At the GGA-PBEsol level, a (0001) slab of Li (slab thickness of about 10 Å) shows a density of states within about 0.2 eV of the Fermi level of 0.520 states/eV per atom. At the LDA level, the (001) surface of MoNi4 (I4/m) (7.0 Å film) (remark: doubtful: it includes the strain energy of another functional's geometry) shows a surface energy of 3.1 J/m2. At the MACE-MPA-0 (machine-learned potential) level, GaAl4Sb5 (R3m) shows a shear modulus (Hill average) of 25.30 GPa, a Young's modulus (Hill average) of 65.46 GPa, an elastic constant C11 of 91.92 GPa, an elastic constant C12 of 36.22 GPa, an elastic constant C13 of 30.38 GPa and an elastic constant C33 of 97.68 GPa. At the GGA-PBE level, a 2D slab of NbO2 (P63/mmc) (3-layer-thick film) shows a density of states within about 0.2 eV of the Fermi level of 0.681 states/eV per atom. Measurements on SiO2 (phase not stated) find a band gap of 9.0 eV (indirect). At the HSE level, SiO2 (P6322) shows a calculated widest gap near the Fermi level of 7.201 eV and a calculated gap between filled and empty levels of 7.201 eV. Experimentally, bulk Ca2SnO4 (Pbam) has a band gap of 5.05 eV. According to HSE06@PBE, a Ca2SnO4(100) slab (Pbam) (slab thickness = 8.6 Å) has a calculated band gap of 3.2 eV. At the MACE-MPA-0 (machine-learned potential) level, Co3NiSi2 (Pm) shows a shear modulus (Hill average) of 97.61 GPa, a Young's modulus (Hill average) of 255.8 GPa, a highest zone-centre vibration of the computed cell of 384.1 cm⁻¹, a Poisson's ratio (Hill average) of 0.310, a longitudinal speed of sound in a polycrystal of 6.846 km/s and a transverse speed of sound in a polycrystal of 3.591 km/s. At the RPBE level, a ScAlN2(10-10) slab (R-3m) (slab thickness = 5.3 Å) (remark: doubtful: it includes the strain energy of another functional's geometry) shows a surface energy of 2.0 J/m2. According to r²SCAN, a ZrTiSi4(010) slab (Amm2) (slab thickness = 5.4 Å) has a work function of 4.4 eV. According to GGA-PBEsol, Sc2InAlGaN5 (Imm2) (remark: doubtful: the cell and its end members may not have kept one structure) has an energy of mixing from Sc2InAl2N5 and Sc2InGa2N5 in the Imm2 structure of 3.687 meV/atom. According to r²SCAN, LaYNb2O8 (P2) has a formation energy of -3.5 eV/atom. According to SevenNet-l3i5 (machine-learned potential), NaTaS3 (Pm-3m) has a volume of 23 Å³/atom. At the r²SCAN level, a neutral missing N atom (V_N) in Si2N2O (Cmc21) (30-atom host supercell, chemical potentials taken from the elemental phases) (remark: doubtful: it includes the strain energy of another functional's geometry) shows a formation energy of 6.1 eV. According to GGA-PBEsol, a neutral Sn vacancy in AuSn (Cmcm) (under -1.5% of biaxial strain in the (11-20) plane, 32-atom cell, Sn-rich) has a formation energy of 1.3 eV. According to GGA-PBE, Ag3Zn3Sn2 (Pmm2) has a density of states within about 0.4 eV of the Fermi level of 0.302 states/eV per atom. According to PBE+D3(BJ), a 2D slab of ScAsSe2Te (R3m) (2-layer-thick film) (remark: doubtful) has a work function of 6.3 eV. At the EAM (force field) level, L12 Ag3Au shows a shear modulus (Hill average) of 34.32 GPa, a Young's modulus (Hill average) of 93.48 GPa and an energy of mixing from Ag and Au in the Fm-3m structure of 10.36 meV/atom. At the PBE+D3 level, the (11-20) surface of Cd2SeTe (R3m) (4.5 Å film) shows an ionization energy of 5.5 eV. According to LDA, an InAl2AsSb2(100) slab (I-4m2) (slab thickness = 8.6 Å) has a surface energy of 0.6 J/m2. At the PBE+D3(BJ) level, a NaLiCl2(11-20) slab (R-3m) (slab thickness = 7.5 Å) (remark: doubtful: it includes the strain energy of another functional's geometry) shows a surface energy of 0.5 J/m2. According to r²SCAN, an As atom occupying a Si lattice site (As_Si) in CaF2-type NiSi2 (substitution level 1/16) has a density of states within about 0.4 eV of the Fermi level of 0.266 states/eV per atom. According to GGA-PBE, a Cu5Al(001) slab (P2/m) (slab thickness = 19.0 Å) has a mean distance to the nearest neighbour of 2.566 Å, a distance between the film's outermost nuclei of 16.89 Å and a shortest distance between two atoms of 2.557 Å. At the r²SCAN level, the (10-11) surface of ilmenite NaSbO3 (R-3) (4.5 Å film) (remark: doubtful: it includes the strain energy of another functional's geometry) shows a surface energy of 1.0 J/m2. At the GGA-PBEsol level, Ag2In5 (C2/m) shows a bulk modulus of 55 GPa. According to SevenNet-l3i5 (machine-learned potential), Ge2Sn3SiN8 (C2) has a formation energy of 0.0 eV/atom. At the SCAN level, an Al3Sb2P(110) slab (Cmc21) (slab thickness = 12.5 Å) (remark: doubtful: it includes the strain energy of another functional's geometry) shows a surface energy of 0.7 J/m2. At the GGA-PBEsol level, neutral antisite Ti on the Si sublattice (Ti_Si) in TiSi (Cmmm) (supercell of 32 atoms) shows a density of states within about 0.4 eV of the Fermi level of 0.661 states/eV per atom. At the PET-MAD-S 1.6 (machine-learned potential) level, the (110) surface of TiVCN (P4/mmm) (10.4 Å film) shows a surface energy of 1.4 J/m2. In the lab, AlN (wurtzite, P63mc) shows an electron affinity of 1.9 eV (298 K). According to BLYP, the (10-10) surface of wurtzite AlN (P63mc) (10.8 Å film) has an electron affinity of 2.4 eV. At the GGA-PBEsol level, a neutral missing Zr atom (V_Zr) in ZrSiS (Cmme) (biaxially strained by +1.6% in the (110) plane, supercell of 24 atoms, pure-element chemical potentials) shows a formation energy of 4.8 eV. According to GGA-PBE, a MnCo2(0001) slab (P-3m1) (slab thickness = 17.8 Å) (remark: doubtful) has a work function of 4.8 eV. At the r²SCAN level, a neutral S-on-Te antisite in a sheet of HfZrS3Te (36-atom cell, from the pure elements) shows a formation energy of -1.2 eV.